With r2SCAN, we obtain for Al interstitial in a-Ni50Zr50 (relaxed from the largest voids, site-averaged) (remark: this method missed its lab check; a learned potential made the glass; single hops understate the barrier to diffusion) a barrier of the easiest single hop of 1.02 eV.
Calculations on an extra Zr atom in amorphous Ta2N (relaxed from the largest voids, mean over sites) with RPBE on r2SCAN geometries (remark: the same calculation in r2SCAN missed its lab check; a learned potential made the glass; other atoms move most in some hops; the glass settled further at some sites; single hops understate the barrier to diffusion) yield a barrier of the easiest single hop of 2.26 eV and a solution energy at the easiest hop's saddle (against bulk Zr) of 1.71 eV.
Calculations on Ru interstitial in a-TaN (relaxed from the largest voids, site-averaged) with RPBE on r2SCAN geometries (remark: the same calculation in r2SCAN missed its lab check; a learned potential made the glass; some hops end in hardly any well; single hops understate the barrier to diffusion) yield a barrier of the easiest single hop of 1.46 eV and a solution energy at the easiest hop's saddle (against bulk Ru) of 2.34 eV.
Calculations on an extra W atom in amorphous Zr41Si11N48 (relaxed from the largest voids, mean over sites) with r2SCAN (remark: this method missed its lab check; a learned potential made the glass; single hops understate the barrier to diffusion) yield a barrier of the easiest single hop of 1.44 eV and a solution energy at the easiest hop's saddle (against bulk W) of 3.19 eV.
With RPBE on r2SCAN geometries, we obtain for Sn interstitial in a-Ti42Si8N50 (relaxed from the largest voids, site-averaged) (remark: the same calculation in r2SCAN missed its lab check; a learned potential made the glass; the glass settled further at some sites; single hops understate the barrier to diffusion) a barrier of the easiest single hop of 2.74 eV and a solution energy at the easiest hop's saddle (against bulk Sn) of 3.82 eV.
Calculations on W interstitial in a-WN (relaxed from the largest voids, site-averaged) with r2SCAN (remark: this method missed its lab check; a learned potential made the glass; single hops understate the barrier to diffusion) yield a barrier of the easiest single hop of 1.55 eV and a solution energy at the easiest hop's saddle (against bulk W) of 2.24 eV.
With RPBE on r2SCAN geometries, we obtain for Ti interstitial in a-W4N (relaxed from the largest voids, site-averaged) (remark: the same calculation in r2SCAN missed its lab check; a learned potential made the glass; other atoms move most in some hops; some hops don't start from their lowest state; some hops end in hardly any well; the glass settled further at some sites; single hops understate the barrier to diffusion) a barrier of the easiest single hop of 1.74 eV and a solution energy at the easiest hop's saddle (against bulk Ti) of 1.59 eV.
With RPBE on r2SCAN geometries, we obtain for Ta interstitial in a-Ta75Si25 (relaxed from the largest voids, site-averaged) (remark: the same calculation in r2SCAN missed its lab check; a learned potential made the glass; some hops don't start from their lowest state; other atoms move most in some hops; single hops understate the barrier to diffusion) a barrier of the easiest single hop of 1.68 eV and a solution energy at the easiest hop's saddle (against bulk Ta) of 3.11 eV.
Calculations on Rh interstitial in a-Ti42C17N41 (relaxed from the largest voids, site-averaged) with r2SCAN (remark: this method missed its lab check; a learned potential made the glass; single hops understate the barrier to diffusion) yield a barrier of the easiest single hop of 1.09 eV and a solution energy at the easiest hop's saddle (against bulk Rh) of 1.34 eV.
Calculations on Sb interstitial in a-Ta2N (relaxed from the largest voids, site-averaged) with r2SCAN (remark: this method missed its lab check; a learned potential made the glass; other atoms move most in some hops; the glass settled further at some sites; some hops don't start from their lowest state; single hops understate the barrier to diffusion) yield a barrier of the easiest single hop of 2.10 eV and a solution energy at the easiest hop's saddle (against bulk Sb) of 2.51 eV.
Calculations on Li interstitial in a-Ti42C17N41 (relaxed from the largest voids, site-averaged) with PBEsol on r2SCAN geometries (remark: the same calculation in r2SCAN missed its lab check; a learned potential made the glass; other atoms move most in some hops; single hops understate the barrier to diffusion) yield a barrier of the easiest single hop of 0.56 eV and a solution energy at the easiest hop's saddle (against bulk Li) of -0.70 eV.
Calculations on Al interstitial in a-WSi2 (relaxed from the largest voids, site-averaged) with PBEsol on r2SCAN geometries (remark: the same calculation in r2SCAN missed its lab check; a learned potential made the glass; other atoms move most in some hops; a lower path may be missing; single hops understate the barrier to diffusion) yield a barrier of the easiest single hop of 1.06 eV and a solution energy at the easiest hop's saddle (against bulk Al) of 0.81 eV.
Calculations on Al interstitial in a-TiN (relaxed from the largest voids, site-averaged) with RPBE on r2SCAN geometries (remark: the same calculation in r2SCAN missed its lab check; a learned potential made the glass; the glass settled further at some sites; other atoms move most in some hops; some hops don't start from their lowest state; single hops understate the barrier to diffusion) yield a barrier of the easiest single hop of 1.45 eV and a solution energy at the easiest hop's saddle (against bulk Al) of 2.10 eV.
Calculations on an extra Cu atom in amorphous Ru72B28 (relaxed from the largest voids, mean over sites) with RPBE on r2SCAN geometries (remark: the same calculation in r2SCAN missed its lab check; a learned potential made the glass; single hops understate the barrier to diffusion) yield a barrier of the easiest single hop of 1.61 eV.
Calculations on W interstitial in a-Ti42C17N41 (relaxed from the largest voids, site-averaged) with RPBE on r2SCAN geometries (remark: the same calculation in r2SCAN missed its lab check; a learned potential made the glass; the glass settled further at some sites; single hops understate the barrier to diffusion) yield a barrier of the easiest single hop of 1.21 eV and a solution energy at the easiest hop's saddle (against bulk W) of 2.34 eV.
Calculations on an extra Mo atom in amorphous TiN (relaxed from the largest voids, mean over sites) with RPBE on r2SCAN geometries (remark: the same calculation in r2SCAN missed its lab check; a learned potential made the glass; the glass settled further at some sites; single hops understate the barrier to diffusion) yield a barrier of the easiest single hop of 1.91 eV and a solution energy at the easiest hop's saddle (against bulk Mo) of 2.95 eV.
With r2SCAN, we obtain for an extra Cu atom in amorphous Ta2N (relaxed from the largest voids, mean over sites) (remark: this method missed its lab check; a learned potential made the glass; the glass settled further at some sites; single hops understate the barrier to diffusion) a barrier of the easiest single hop of 1.67 eV and a solution energy at the easiest hop's saddle (against bulk Cu) of 1.67 eV.
With RPBE on r2SCAN geometries, we obtain for Sn interstitial in a-Ta75Si25 (relaxed from the largest voids, site-averaged) (remark: the same calculation in r2SCAN missed its lab check; a learned potential made the glass; single hops understate the barrier to diffusion) a barrier of the easiest single hop of 1.33 eV and a solution energy at the easiest hop's saddle (against bulk Sn) of 3.43 eV.
Calculations on Rh interstitial in a-Cu50Ta50 (relaxed from the largest voids, site-averaged) with RPBE on r2SCAN geometries (remark: the same calculation in r2SCAN missed its lab check; a learned potential made the glass; single hops understate the barrier to diffusion) yield a barrier of the easiest single hop of 1.05 eV.
With RPBE on r2SCAN geometries, we obtain for Au interstitial in a-Ta50C25N25 (relaxed from the largest voids, site-averaged) (remark: the same calculation in r2SCAN missed its lab check; a learned potential made the glass; other atoms move most in some hops; single hops understate the barrier to diffusion) a barrier of the easiest single hop of 1.90 eV and a solution energy at the easiest hop's saddle (against bulk Au) of 3.40 eV.
With PBEsol on r2SCAN geometries, we obtain for an extra Li atom in amorphous Ru50Ta50 (relaxed from the largest voids, mean over sites) (remark: the same calculation in r2SCAN missed its lab check; a learned potential made the glass; some hops end in hardly any well; single hops understate the barrier to diffusion) a barrier of the easiest single hop of 0.88 eV.
With r2SCAN, we obtain for an extra Ag atom in amorphous W36Si14N50 (relaxed from the largest voids, mean over sites) (remark: this method missed its lab check; a learned potential made the glass; single hops understate the barrier to diffusion) a barrier of the easiest single hop of 1.21 eV and a solution energy at the easiest hop's saddle (against bulk Ag) of 2.33 eV.
With PBEsol on r2SCAN geometries, we obtain for Ti interstitial in a-Cu50Ta50 (relaxed from the largest voids, site-averaged) (remark: the same calculation in r2SCAN missed its lab check; a learned potential made the glass; some hops end in hardly any well; single hops understate the barrier to diffusion) a barrier of the easiest single hop of 1.33 eV.
Calculations on Si interstitial in a-W4N (relaxed from the largest voids, site-averaged) with PBEsol on r2SCAN geometries (remark: the same calculation in r2SCAN missed its lab check; a learned potential made the glass; some hops don't start from their lowest state; other atoms move most in some hops; single hops understate the barrier to diffusion) yield a barrier of the easiest single hop of 1.46 eV and a solution energy at the easiest hop's saddle (against bulk Si) of 1.59 eV.